First-principles data

Compound, Space group, System, Functional, Remark, Result
Co2Cu2In2BiSb, P1, "P1 configuration, 67% heteroatomic pairs", HSE06, -, density of states N(E) averaged over approximately EF ± 0.4 eV 0.360 states/eV per atom
SrPtSn, P213, -, AM05, -, density of states N(E) averaged over approximately EF ± 0.4 eV 0.402 states/eV per atom
Ga5Te6, C2/m, -, r2SCAN, -, density of states N(E) averaged over approximately EF ± 0.4 eV 0.291 states/eV per atom; modulus of rigidity (Hill average) 27.49 GPa; isotropic Young's modulus in the Voigt–Reuss–Hill (VRH) scheme 69.17 GPa; Voigt-Reuss-Hill Poisson ratio ν_VRH 0.258; polycrystalline P-wave velocity 3.630 km s⁻¹; polycrystalline shear wave velocity 2.073 km s⁻¹
In5GaP2As4, P4mm, -, PBEsol, -, density of states N(E) averaged over approximately EF ± 0.4 eV 0.481 states/eV per atom
HfTa3Nb4, Cmmm, -, r2SCAN, -, density of states N(E) averaged over approximately EF ± 0.4 eV 1.417 states/eV per atom; E − E(P4/mmm ordering) -0.492 meV/atom
ordered PbGe0.25Si1.75, P3m1, pressurized to 8 GPa, r2SCAN, -, density of states N(E) averaged over approximately EF ± 0.4 eV 0.253 states/eV per atom
Pd2AuSn, Pmmm, -, r2SCAN, -, density of states N(E) averaged over approximately EF ± 0.4 eV 0.480 states/eV per atom
SrCuO6I, P-31c, -, PBEsol, "doubtful: the average over energy may be far from the value at the Fermi level itself, and can even change the other way", density of states N(E) averaged over approximately EF ± 0.4 eV 0.555 states/eV per atom